Calculated properties

Crystal  Symmetry  System  Functional  Remark  Total mass-weighted distortion ΔQ (0/-1) [amu^½ Å]  Largest atom displacement on changing charge state, 0/-1 [angstrom]
polar orthorhombic hafnium oxide  Pca2₁  Hf-site vacancy (V_Hf), net spin 0 μB at charge 0 and 1 μB at charge -1  HISS  the same atoms are lower as another defect  6.33  1.05